DFT results

When the (100) surface of GaCrO3 [C2/m] (slab: large) is calculated with the study of adsorption in HSE06+D4 (starting from r2SCAN's structures), the energy of adsorption of OH from the D4-corrected HSE06 hybrid functional is 1.12 eV.
We ran full matrix elements in PBEsol, on HSE06's bands on ZnBeTe2 [I-42d] (carriers: holes) and found that its mobility of holes computed using the full matrix elements is 220 cm² V⁻¹ s⁻¹.
When Li4Ba6Mg2NF17 [Cmmm] is calculated with r2SCAN, the ΔHf is -3.60 eV/atom.
When BaSrTi2O6 [R3m] is calculated with HSE06, the calculated band gap is 3.72 eV. In experiments on Ba0.5Sr0.5TiO3 (alloy, Pm-3m), the optical gap is 3.2 eV (film, spin-coated at 8000 rpm on Si, annealed at 850 C, Tauc plot from reflectance).